Computed values

Formula	Case	Theory	Remark	Result
Si–N bond cleavage in Si(CH$_3$)(NH$_2$)$_2$-NHSiH$_3$ (SiCN cluster model) by two HF molecules in aqueous solution	1 M pre-complexed etchant, +3 explicit H2O, associative route	r²SCAN-D4/SMD//B3LYP-D4	this method missed its lab check	ΔG for forming the fourth intermediate, an adduct, from the isolated reactants at 25 °C -63.4 kJ mol⁻¹; relative Gibbs energy of TS5 (H transfer, 25 °C, separated reactants = 0) -55.7 kJ mol⁻¹; free energy of intermediate 5 (adduct) at 25 °C with respect to the separated reactants -50.4 kJ mol⁻¹; G(TS6, Si-N breaking) − G(separated reactants) at 25 °C -46.4 kJ mol⁻¹; Gibbs free energy of the product complex relative to the separated reactants at 25 °C -112.6 kJ mol⁻¹
substitutional Cl at the O site in amorphous InGaZnO$_4$ quenched at 3 K/ps	O site with Zn–O = 1.98 Å and In–O = 2.15, 2.17, 2.19 Å before defect formation	HSE06 (relaxed in HSE06)	a learned potential made the glass; not checked against measurements; one site in one model	Fermi level, counted upwards from the conduction band minimum, at which the ion takes two electrons and parts into a neutral O vacancy and a distant ion (charge +1) 0.50 eV
reaction AlH3(N(CH3)3)* → AlH3* + N(CH3)3* on Al-terminated Al3Ti(110) precovered with 3.6 CH3CH(CH3)O per nm²	cell cross-section 1.4 nm^2	RPBE//rev-vdW-DF2	the layer rearranges into a higher form than its reference, and a lower one may exist; the barrier may be far too high, as the top wasn't joined to the reactant; no saddle, as the path falls straight to the products	energy of the highest point on the proposed path relative to the gas-phase reactant 1.46 eV
nitrided SiO$_2$ layer on the basal faces of 4H-SiC	Si atom (bonded to 1 H at 1.48 Å and 3 C at 1.87 to 1.90 Å; bonded to the added H; 0.7 Å into the 4H-SiC from the interface at the Si face (0001) of 4H-SiC) at an O vacancy with added 2 H (charge 0; 1.3 Å into the amorphous SiO2 from the interface at the Si face (0001) of 4H-SiC) in a stack	r²SCAN ΔSCF on HSE06 geometries	atoms' shifts narrowly missed their lab check; one small model of the interface; the frozen core made Si's shifts 12% too large in test molecules	ΔBE(Si 2p) vs. the interior average of defect-free 4H-SiC -0.22 eV